DFT results

- Sb_Hf point defect in suspended monolayer 1T-HfS₂: HSE06 (remark: such values missed their lab check) (+1/0) donor level above the valence band 0.83 eV, (+1/0) donor level below the conduction band 1.36 eV, vacuum-aligned ε(+1/0) -6.23 eV, (0/−1) acceptor level above the valence band 1.03 eV, (0/−1) acceptor level below the conduction band 1.16 eV, vacuum-aligned ε(0/-1) -6.03 eV
- amorphous InGaZnO_x (In/Ga/Zn molar ratio 1/1/4), Ga atom (bonded to 4 O at 1.81 to 1.87 Å), defect-free, melt-quenched sample 5: HSE06 on r²SCAN geometries (remark: such values missed their lab check; a learned potential made the glass) C_Q(⁷¹Ga) 17.9 MHz
- tetragonal SrTiO3 (I4/mcm), Tc on Ti's site, charge -1, spin 1, about C2h symmetry, nucleus: O with 2 Ti at 1.91 to 2.00 Å and 2 Sr at 2.65 to 2.71 Å, 4.42 Å from the atom with the most spin, mean of 4 alike: PBEsol on HSE06 geometries (remark: some of the distortion may be the host's own) ¹⁷O hyperfine coupling (Axx + Ayy + Azz)/3 -0.23 MHz, ¹⁷O anisotropic hfi parameter (A∥ − a)/2 -0.22 MHz, ¹⁷O quadrupole coupling constant -0.51 MHz, spin-up minus spin-down electron count in the atom's Voronoi cell 0.001 electrons
- zinc-blende boron arsenide, Cᵢ center, ground-state configuration along the migration path: HSE06 (remark: not checked against measurements) lowest of the three principal elastic dipole components, charge -2, Fermi level pinned to the VBM (positive = lattice dilation) -2.9 eV, elastic dipole tensor, middle principal component, q = -2, EF at VBM, positive if the defect expands the lattice 5.0 eV, highest principal component of the elastic dipole tensor, P_max (charge state -2, Fermi level at the valence band maximum, positive for expansion of the host) 28.2 eV
- CHCC* → CCC* + H* on Al/Cu-terminated η2-CuAl(001) (axes b < c < a): RPBE//rev-vdW-DF2 Ea from the adsorbed reactant 2.35 eV
- initially adsorbate-free p(2×2) buckled-dimer Si₀.₅Ge₀.₅(100), bearing 8.2 adsorbed Cl atoms per nm², surface area of 1.23 nm² per cell: rev-vdW-DF2//r²SCAN+rVV10 (remark: a rebuilt layer, which a real surface needn't reach; one random arrangement of the alloy; r2SCAN+rVV10 missed its lab check on level shifts) E_vac(modified) − E_vac(unmodified), each relative to the potential deep in the slab 0.51 eV
- monoclinic (P21/c) Hf0.5Zr0.5O2 with Si on 3.12% of the cation sites and Ce on 3.12% of the cation sites, stress-free, one quasi-random Hf15Zr15SiCeO64 cell: HSE06 (remark: not checked against measurements) average ion-clamped dielectric constant ε∞ 4.37
- unmodified NiAl (110) surface, ordered monolayer of the phosphonic acid C4H11O3P (R-PO(OH)2 → RPO3* + H2, R = butyl), molecules packed at 4.33 per nm², 1 to a cell: rev-vdW-DF2 number of gauche defects in the tails 0 per cell, mean molecule–substrate bond count 4 per molecule, average O(molecule)–Al(surface) bond distance 1.91 Å, O(molecule)–Ni(surface) bond length 2.13 Å
- a free-standing (001) film of 6 cation layers cut from monoclinic (P21/c) Hf0.5Zr0.5O2, Hf and Zr in alternate planes, 2×1 cell, bare, doped with 1 Si for Hf per 53 Å² cell, dopants in the outermost cation layer at the face with the lower vacuum level before doping: r²SCAN+rVV10 (remark: not checked against measurements; includes a lasting rearrangement of the host) average ECN of Si 3.9, avg. bond length (Si) 1.646 Å, average Bader charge of Si 3.19 e, avg. bond-vector change (far from dopants) 0.02 Å
- Ti(CH₃)Cl₃* → TiCl₃* + CH₃* step on Al-terminated Al₃Ti(110) already holding 5.7 C₂H₅* per nm², in-plane cell area 1.4 nm²: harmonic transition-state theory on optB88-vdW//rev-vdW-DF2 (remark: the same calculation in rev-vdW-DF2 missed its lab check on clean surfaces' barriers; an adsorbed state may be short-lived; the program warned about an electronic state; the layer rearranges into a higher form than its reference, and a lower one may exist; a lower path may have been missed; only an estimate, as no saddle converged; may be too fast, as any rise to the separated fragments isn't counted) log10(kf/s⁻¹) at 200 °C -8.8, log10(kf/s⁻¹) at 300 °C -5.1, log10(kf/s⁻¹) at 400 °C -2.5
- fcc Ir symmetric tilt Σ5 (310)/[001] GB with Mg solute, solute concentration at the boundary of 1 atom/0.94 nm²: r2SCAN (remark: only its sign was checked against measurements) solute-induced change in the work of separation per solute atom in the Rice-Wang model, lowest-energy site on either fracture surface (negative = embrittling) -0.94 eV, solute-induced change in work of separation, with the solute at its most stable site on either fracture surface -0.16 J m⁻²
- rutile SnO2 (P42/mnm), vacancy of O, net spin 1 μB at charge +1 and 0 μB at charge 0: DD-r²SCAN (+1/0) donor level above the valence band 3.13 eV, (+1/0) donor level below the conduction band 0.85 eV
- gallium(III) nitride, Zn_{Ga}–Zn_{Ga} complex, charge -1, spin 1/2, about Cs symmetry, nucleus: Ga with 4 N at 1.93 to 1.96 Å, 4.91 Å from the atom with the most spin, mean of 2 alike: r²SCAN on HSE06 geometries ⁶⁹Ga quadrupole coupling constant -5.71 MHz, spin-up minus spin-down electron count in the atom's Voronoi cell 0.003 electrons
- amorphous InGaZnO4 of low density (4.75 g/cm³), O atom (of a hydroxyl; neighbours Zn at 1.91 Å (which has 3 O), Ga at 1.95 Å (4 O); H at 0.972 Å; 0.97 Å from the defect) at interstitial H (charge +1; as a hydroxyl; nearest metals Zn at 2.4 Å, Ga at 2.5 Å, Zn at 2.7 Å, Zn at 3.3 Å and Zn at 3.3 Å): r²SCAN with a full core hole (remark: such values missed their lab check; a learned potential made the glass; includes a lasting rearrangement of the glass) change in oxygen K-edge X-ray absorption onset energy from that of the same atom without the defect 1.75 eV, shift of the intensity-weighted mean energy of the O K-edge absorption vs. the same atom with the defect absent 0.83 eV
- amorphous InGaZnO_x (In/Ga/Zn molar ratio 5/1/6), O atom (neighbours Zn at 1.94 Å (which has 4 O), Zn at 1.94 Å (4 O), In at 2.14 Å (6 O); 3.61 Å from the defect) at an O vacancy (charge 0; the missing O was bonded to 1 In and 3 Zn; nearest metals In at 1.8 Å, Zn at 1.9 Å, Zn at 2.1 Å, Zn at 2.7 Å and Zn at 3.7 Å): r2SCAN (remark: not checked against measurements; a learned potential made the glass; with the core hole its sign may differ) ΔEB(O 1s, initial state) with respect to the pristine-film O average -0.03 eV, initial-state oxygen 1s core-electron binding energy minus that of the same atom without the defect -0.50 eV
- initially clean bixbyite Y₂O₃(111) with 3.1 O atoms per nm² each replaced by 2 Br, reaction O(surface) + 2 HBr(g) → 2 Br(surface) + H2O(g), surface area of 1.94 nm² per cell: (RPA+rSE)@PBEsol//r²SCAN+rVV10 (remark: not checked against measurements; a rebuilt layer, which a real surface needn't reach; rSE may overbind here) coverage-averaged reaction energy, 0 → this coverage -3.05 eV
- gas-phase ligand exchange Rh(hfac)(CO)2 + SiH2I2 → RhI(CO)2 + SiH2IOC(CF3)(CHC(CF3)(O)), hfac: hexafluoroacetylacetonate: ωB97X-D3(BJ) Rh–I internuclear separation for the new bond in the first-listed product 2.53 Å, Mayer bond order of the new Rh-I bond in the first product 0.92, Hirshfeld charge of Rh in the first product 0.21 e, Si-O distance (new bond, second product) 1.68 Å, Mayer bond order of the new Si-O bond in the second product 1.08, q_Hirshfeld(Si) in product 2 0.36 e
- β-Si₃N₄(0001) functionalized with NH₂ at 6.0/nm² and NH at 6.0/nm², band of the rock of CH2 bonded to C and N (mixed with the rock of CH3 bonded to C; rock of CH3 bonded to N; the higher in wavenumber of 2 such; one mode per cell) at the reacting site before the step N-Hf(NH2)(NEtMe)2* + NH3 → N-Hf(NH2)2(NEtMe)* + HNEtMe (earlier: Hf(NEtMe)4 binds at N-H and loses NEtMe as HNEtMe, then NH3 replaces the grafted group's NEtMe with NH2, releasing HNEtMe), in-plane cell area of 1.5 nm²: rev-vdW-DF2 (remark: such values missed their lab check in r2SCAN+rVV10) harmonic vibrational frequency 1131 cm⁻¹
- Ge at an Ta site in a-Cu₅₀Ta₅₀, unweighted average over sites: PBEsol on r²SCAN geometries (remark: the same calculation in r2SCAN missed its lab check; a learned potential made the glass; only 1 site gave a value; sites were chosen for an easy hop of the host's atom) activation energy offset from tantalum self-diffusion by vacancy hopping (migration energy difference minus vacancy binding energy) -0.12 eV
- Ga-Zn-O in the amorphous phase (Ga:Zn at. ratio 5:1), Ga atom (neighbours O at 1.88, 1.88 and 1.94 Å; H at 1.61 and 2.03 Å; nearest metal Ga at 3.00 Å; 1.61 Å from the defect) at an O vacancy holding two H (charge +1; as two H on metals; the missing O was bonded to 2 Ga and 1 Zn; nearest metals Ga at 1.8 Å, Ga at 2.2 Å, Zn at 2.3 Å, Ga at 2.9 Å and Ga at 3.2 Å): LAK on r²SCAN geometries (remark: a learned potential made the glass; the structure isn't a minimum in HSE06; this form is never the stable one in HSE06) l = 0 component of the spin population in the atom's PAW augmentation sphere -0.010 electrons, l = 1 projected spin population in the atom's PAW augmentation sphere -0.001 electrons, atomic d spin population ρd within the PAW radius 0.021 electrons
- vapor-phase conversion of GaF₃ and GeH₄ into GaHF₂ and GeH₃F by exchange of ligands: r²SCAN-D4//ωB97X-D3(BJ) (remark: not checked against measurements) ΔH‡ (298 K, singlet path, vs. separated reactants) 15.4 kJ/mol
- clean (110) surface of tungsten, band of the wag of CH2 bonded to C and Ru (2 modes per cell) at the reacting site after the step Ru(dmbd)(CO)3 → Ru(dmbd)(CO)2* + CO* (dmbd = 2,3-dimethylbutadiene), in-plane cell area of 1.1 nm²: PBEsol (remark: not checked against measurements; the product may have lower forms) infrared band strength per cell for out-of-plane polarisation 0.1 km/mol
- cleavage of the In-O bond in In(OH)₂(H₂O)-OSi(OH)₃ (a model cluster for In silicate) by aqueous HF, 1 M etchant, 3 more waters treated explicitly, bond from the metal to the incoming group forms first: r²SCAN-D4/SMD//B3LYP-D4 (remark: this method missed its lab check; includes the metal's uptake of water; the metal may hold too few waters; forms with a further bridge, which can be much lower, were left out) ΔG of the product complex vs. separated reactants (25 °C) -57.8 kJ/mol
- vapor-phase conversion of TiH₂Br₂ and AlH₃ into TiH₃Br and AlH₂Br by exchange of ligands: collision-limit rate theory on ωB97M-V//ωB97X-D3(BJ) (remark: not checked against measurements; no saddle was found, and the real rate may be far lower; the pair may lose H2 instead; one step's saddle wasn't found in DFT; the pair may be trapped as a complex) decadic logarithm of an upper limit on the reaction rate constant in cm³ per molecule per second at 100 °C in the high-pressure limit -14.4, decadic logarithm of an upper limit on the reaction rate constant in cm³ per molecule per second at 200 °C in the high-pressure limit -13.2, decadic logarithm of an upper limit on the reaction rate constant in cm³ per molecule per second at 300 °C in the high-pressure limit -12.4, decadic logarithm of an upper limit on the reaction rate constant in cm³ per molecule per second at 400 °C in the high-pressure limit -11.8